antipolar orthorhombic (Pbca) ZrO2 with Y on 3.12% of the cation sites, Sc on 3.12% of the cation sites and compensating vacancies on 1.56% of the O sites, stress-free, one quasi-random Zr30YScO63 cell by r2SCAN+rVV10 => volume per cation site 33.86 Å³
wurtzite Al0.67Sc0.33N with In on 4.17% of the cation sites, stress-free, one quasi-random Al30Sc16In2N48 cell, lowest unconstrained path found for polarization reversal in 48 formula units by r2SCAN+rVV10 => volume per cation site (at the transition state) 23.65 Å³, c/a ratio (at the transition state) 1.520, computed band gap (at the transition state) 3.30 eV